{"formula": "ferroelectric orthorhombic HfO2", "case": "Mg on the Hf site next to La on the Hf site (Mg_Hf–La_Hf), charge 0, spin 1/2, about C1 symmetry, nucleus: O with 2 Hf at 2.03 Å and 1 La at 2.37 Å, 2.54 Å from the atom with the most spin", "xc": "r²SCAN on HSE06 geometries", "remark": "the electron may be partly the host's own", "net spin within the atom's Voronoi cell [electrons]": 0.103}
{"formula": "ordered Hf0.5Zr0.5O2", "sg": "Pc", "case": "Ta on the Hf site next to La on the Hf site (Ta_Hf–La_Hf), polar orthorhombic phase, Hf and Zr in alternate (001) planes, charge -1, spin 1/2, about C1 symmetry, nucleus: La with 8 O at 2.22 to 2.96 Å, part of the defect, 3.79 Å from the atom with the most spin", "xc": "HSE06", "net spin within the atom's Voronoi cell [electrons]": 0.005, "d-orbital spin population in the atom's PAW sphere [electrons]": 0.002, "f-electron spin density integrated over the atomic PAW sphere [electrons]": 0.002}
{"formula": "3C-SiC", "case": "B on the C site next to B on the C site (B_C–B_C), 3C polytype, charge -1, spin 1/2, about C2v symmetry, nucleus: C with 4 Si at 1.88 to 1.91 Å, 3.11 Å from the atom with the most spin, mean of 2 alike", "xc": "r²SCAN on HSE06 geometries", "net spin within the atom's Voronoi cell [electrons]": 0.050}
{"formula": "Si", "case": "S on a lattice site next to Bi on a lattice site (S_Si–Bi_Si), charge 0, spin 1/2, about Cs symmetry, nucleus: Si with 1 S at 2.30 Å and 3 Si at 2.33 to 2.36 Å, 4.0 Å from the atom with the most spin", "xc": "DD-PBE0 on HSE06 geometries", "remark": "probably depends on the cell's size", "net spin within the atom's Voronoi cell [electrons]": 0.076}